[r2SCAN+U] MnCo3O8 (space group P63mc, hexagonal): phonon cut-off frequency ν_max = 738 1/cm, phonon band centre = 453 1/cm, Debye temperature from the mean phonon frequency = 869 K, largest phonon band gap = 0 1/cm, ZPVE = 84.3 meV atom⁻¹, heat capacity per unit mass at constant volume and 298 K = 0.560 J/(g K)
[r2SCAN+rVV10] C6H6N9Na3O3 (sodium tricyanomelaminate trihydrate) (space group P-62c, hexagonal): phonon cut-off frequency ν_max = 3764 1/cm, frequency of the highest longitudinal optical (LO) mode at the Γ point = 3764 1/cm, phonon band centre = 850 1/cm, Debye temperature from the mean phonon frequency = 1630 K, largest phonon band gap = 809 1/cm, ZPVE = 158.1 meV atom⁻¹
[r2SCAN] L12 Pt3Ti: phonon cut-off frequency ν_max = 261 1/cm, phonon band centre = 139 1/cm, Debye temperature from the mean phonon frequency = 266 K, largest phonon band gap = 0 1/cm, ZPVE = 25.8 meV atom⁻¹, heat capacity per unit mass at constant volume and 298 K = 0.151 J/(g K)
[r2SCAN] Zr7Sr2O16 (space group R-3, rhombohedral): phonon cut-off frequency ν_max = 777 1/cm, phonon band centre = 351 1/cm, Debye temperature from the mean phonon frequency = 673 K, largest phonon band gap = 27 1/cm, ZPVE = 65.2 meV atom⁻¹, heat capacity per unit mass at constant volume and 298 K = 0.451 J/(g K)